compound, case, method, remark, energy relative to the wurtzite phase [meV per formula unit]
zinc blende Ga0.75Sc0.25N with In on 4.17% of the cation sites, "stress-free, one quasi-random Ga34Sc12In2N48 cell", r²SCAN+rVV10, not checked against measurements, 53.9